DFT results

Within r2SCAN, the (0001) facet of rhombohedral BaPb₃ intermetallic (R3̄m) (14.2 Å film) is found to have a vacuum work function of 3.19 eV. monoclinic Sc₄NS (C2/m) was studied in r2SCAN, where its formation energy per atom equals -1.38 eV/atom. A sheet of Nb7S12 (C2/m) (1 layer) was studied in vdW-DF3-opt2, where its vacuum work function equals 6.20 eV. Within PET-MAD-S 1.6 (machine-learned potential), TaNb2Ge2 (P4/mbm) is found to have a bulk modulus B of 165 GPa.